Simulation summary

Compound  Case  Functional  Remark  Result
clean Mo(110) surface  surface Mo atom (bonded to H and 10 Mo; level with the adsorbate-free surface's top heavy atom; one of 2 alike) beside reacted SiH3Cl (split into SiH2 (on Mo), H (on Mo) and Cl (on Mo)), coverage = 0.89/nm2  PBEsol ΔSCF on r2SCAN+rVV10 geometries  its lab check passed, but had no case like this; other products may be lower  Mo 3d5/2 core-level binding energy (CLBE, Fermi-level reference, aligned to one measured peak) 227.73 eV; Mo 3d5/2 CLS relative to the substrate component -0.17 eV
clean bixbyite In2O3(111) surface  Mo atom (in F5Mo; bonded to 5 F, and to O of the surface) of reacted MoF6 (split into F5MoO (with O from the slab, on In) and F (on In)), coverage = 0.56/nm2  r2SCAN ΔSCF on r2SCAN+rVV10 geometries  its lab check passed, but had no case like this; its calibration, in a metal, may not carry over; other products may be lower; less sure, as electrons probably drifted into a level that the hole pulls down; functionals disagree widely; less sure for a transition metal in a compound  Mo 3d5/2 core ionization energy (relative to the vacuum level of the surface with no adsorbate, calibrated using one experimental peak) 239.09 eV
hydroxylated wurtzite ZnO(10-10), with 3.0 terminal OH, 3.0 bridging OH and 3.0 H2O per nm²  Mo atom (in F6Mo; bonded to 6 F, and to O of the surface) of reacted MoF6 (turned into F6MoO (with O from the slab, on Zn)), coverage 0.75 per nm²  r2SCAN ΔSCF on r2SCAN+rVV10 geometries  its lab check passed, but had no case like this; its calibration, in a metal, may not carry over; other products may be lower; less sure, as electrons probably drifted into a level that the hole pulls down; functionals disagree widely; less sure for a transition metal in a compound  Mo 3d5/2 core ionization energy (relative to the vacuum level of the surface with no adsorbate, calibrated using one experimental peak) 238.52 eV
bare Ta(110)  Mo atom (bonded to 4 Ta of the surface) of reacted MoCl5 (split into Mo (on Ta) and 5 × Cl (on Ta)), coverage 0.81 per nm²  r2SCAN ΔSCF on r2SCAN+rVV10 geometries  its lab check passed, but had no case like this; its calibration, in a metal, may not carry over; other products may be lower; less sure for a transition metal in a compound  Mo 3d5/2 core-level binding energy (CLBE, Fermi-level reference, aligned to one measured peak) 226.66 eV
Ir(111)-(2×2)-O (θ = 1/4, fcc sites)  Mo atom (bonded to 5 Cl, and to O of the surface) of intact adsorbed MoCl5, coverage = 0.98/nm2  RPBE ΔSCF on r2SCAN+rVV10 geometries  its lab check passed, but had no case like this; may be in another magnetic state; its calibration, in a metal, may not carry over; at best metastable, as a reacted form is lower; a bond of the surface opens; less sure for a transition metal in a compound  Mo 3d5/2 core-level binding energy (CLBE, Fermi-level reference, aligned to one measured peak) 229.41 eV
a-Ta2O5 (4.7 OH/nm²)  Mo atom (bonded to 2 O and 2 Cl, and to 2 O of the surface) of intact adsorbed MoO2Cl2, coverage = 0.79/nm2  r2SCAN ΔSCF on r2SCAN+rVV10 geometries  its lab check passed, but had no case like this; one small patch, and a learned potential made the glass; the surface is metastable, as it has a lower form; its calibration, in a metal, may not carry over; less sure, as electrons probably drifted into a level that the hole pulls down; functionals disagree widely; less sure for a transition metal in a compound  Mo 3d5/2 core ionization energy (relative to the vacuum level of the surface with no adsorbate, calibrated using one experimental peak) 237.47 eV
hydroxylated anatase TiO2(001), with 4.7 terminal OH per nm²  Mo atom (bonded to O and 4 Cl, and to O of the surface) of intact adsorbed MoOCl4, coverage 0.78 per nm²  PBEsol ΔSCF on r2SCAN+rVV10 geometries  its lab check passed, but had no case like this; the real surface's full reconstruction is left out; its calibration, in a metal, may not carry over; less sure, as electrons probably drifted into a level that the hole pulls down; functionals disagree widely; less sure for a transition metal in a compound  Mo 3d5/2 core ionization energy (relative to the vacuum level of the surface with no adsorbate, calibrated using one experimental peak) 238.16 eV
hydroxylated monoclinic HfO2(-111), with 2.3 terminal OH, 2.3 bridging OH and 2.3 H2O per nm²  Mo atom (bonded to 6 F, and to 2 O of the surface) of intact adsorbed MoF6, coverage 0.76 per nm²  PBEsol ΔSCF on r2SCAN+rVV10 geometries  its lab check passed, but had no case like this; its calibration, in a metal, may not carry over; a bond of the surface opens; less sure, as electrons probably drifted into a level that the hole pulls down; functionals disagree widely; less sure for a transition metal in a compound  Mo 3d5/2 core ionization energy (relative to the vacuum level of the surface with no adsorbate, calibrated using one experimental peak) 238.75 eV
distorted cubic TaN(100) without adsorbates  Mo atom (bonded to 5 Cl, and to N and 2 Ta of the surface) of intact adsorbed MoCl5, coverage = 0.65/nm2  r2SCAN ΔSCF on r2SCAN+rVV10 geometries  its lab check passed, but had no case like this; the thin slab distorts; the surface is metastable, as it has a lower form; may be in another magnetic state; the slab is probably too thin, so it may be 0.4 eV off; its calibration, in a metal, may not carry over; less sure for a transition metal in a compound  Mo 3d5/2 core-level binding energy (CLBE, Fermi-level reference, aligned to one measured peak) 228.28 eV